Calculated properties

(100)-oriented B1 TaC surface | r²SCAN | workfunction: 3.59 eV [measured: TaC (Fm-3m): work function 3.8 eV]
Zr21S8 in I4/m, (001) surface | r²SCAN | workfunction: 3.13 eV
(110)-oriented monoclinic FeCoAs4 surface in P2/m | r²SCAN | workfunction: 5.02 eV
(112)-oriented orthorhombic BaIn2 surface in Imma | r²SCAN | workfunction: 3.20 eV
(110)-oriented tetragonal Pt12Si5 surface in I4/m | r²SCAN | workfunction: 5.10 eV
(010)-oriented orthorhombic Mn2Pd5Sn surface in Pbam | r²SCAN | workfunction: 4.67 eV
(001)-oriented monoclinic NbSbTe surface in C2/m | r²SCAN+rVV10 | workfunction: 4.79 eV
Hf3S4 in Cmmm, (201) surface | r²SCAN | workfunction: 3.54 eV
(3-2-12)-oriented rhombohedral Mn4Co3 surface in R-3 | r²SCAN | workfunction: 4.51 eV
Ir3Si in I4/mcm, (103) surface | r²SCAN | workfunction: 5.03 eV
Co2FeAl in Fm-3m, (210) surface | r²SCAN | workfunction: 4.31 eV
(11-23)-oriented rhombohedral PdRhO2 surface in R-3m | r²SCAN | workfunction: 4.84 eV
(101)-oriented orthorhombic WCoB surface in Pnma, no spin | r²SCAN | workfunction: 4.88 eV
(211)-oriented tetragonal Ba2IrN2 surface in I4/mmm | r²SCAN | workfunction: 1.74 eV
(110)-oriented tetragonal Cr2VO6 surface in P42/mnm | r²SCAN | workfunction: 6.12 eV
Mn2Pd3 in I4/mmm, (105) surface | r²SCAN | workfunction: 4.60 eV
(332)-oriented tetragonal Re2Be surface in I4/mcm | r²SCAN | workfunction: 4.83 eV
(111)-oriented orthorhombic Hf3Zr2Ni2 surface in Cmmm, no spin | r²SCAN | workfunction: 4.15 eV
Ba2CoH6 in Fm-3m, (110) surface | r²SCAN | workfunction: 2.34 eV
NaAu3O4 in Pm-3n, (110) surface | r²SCAN | workfunction: 4.91 eV
(001)-oriented monoclinic Ti8O13 surface in C2/m | r²SCAN | workfunction: 4.55 eV
(21-30)-oriented hexagonal Cu3Si surface in P63/mmc | r²SCAN | workfunction: 4.62 eV
Al in Fm-3m, (100) surface | r²SCAN | workfunction: 4.33 eV [measured: work function 4.3 eV (single crystal, (100) face, photoelectric threshold)]
(010)-oriented CrB-type NbB surface | r²SCAN | workfunction: 3.92 eV [measured: NbB (Cmcm): work function 3.58 eV (extrapolated to 0 K from linear high-temperature dependence)]